According to PBE+D3(BJ), NbFeAs2Cl2 (P-6m2) (spin-restricted) has a V/N of 17.9 Å3/atom.